Crystal  System  Theory  Remark  Result
heterobilayer of HfSSe over ZrS2, stacked AbC CaB, with atomic planes S, Hf, Se from the bottom up in the upper layer  registry given bottom first, anions in caps, strained to a shared lattice constant a  r2SCAN+rVV10  not checked against measurements  total energy referenced to the AbC AbC stacking order 73.92 meV per unit cell; d_int (distance between the layers' facing atomic planes) 3.579 Å; out-of-plane potential difference (top minus bottom, in vacuum) -19.0 mV
a bilayer of SnSSe (Se-Sn-S from the bottom) on ZrSe2 with its upper layer shifted 5/6 of the cell's long diagonal from AbC CaB stacking  sites lettered from the bottom, anions in capitals, strained to a common lattice, AbC AbC is at 1/3  r2SCAN+rVV10  not checked against measurements  total energy referenced to the AbC AbC stacking order 53.52 meV per unit cell; d_int (distance between the layers' facing atomic planes) 3.505 Å; out-of-plane potential difference (top minus bottom, in vacuum) -237.5 mV
heterobilayer of SnSSe over SnSe2, stacked AbC CaB, with atomic planes Se, Sn, S from the bottom up in the upper layer  registry given bottom first, anions in caps, strained to a shared lattice constant a  HSE06-D3(BJ) on r2SCAN+rVV10 geometries  not checked against measurements; sensitive to the layer spacing, which this method didn't relax  total energy referenced to the AbC AbC stacking order 132.02 meV per unit cell
vdW heterobilayer (top layer MgCl2, bottom layer HfS2, 0° twist, AbC BcA stacking)  registry given bottom first, anions in caps, strained to a shared lattice constant a  rev-vdW-DF2  not checked against measurements  total energy referenced to the AbC AbC stacking order 8.96 meV per unit cell; d_int (distance between the layers' facing atomic planes) 3.126 Å; out-of-plane potential difference (top minus bottom, in vacuum) 63.1 mV; rigid-layer shear (C) mode frequency 14.9 cm-1; interlayer breathing mode of rigid layers 37.8 cm-1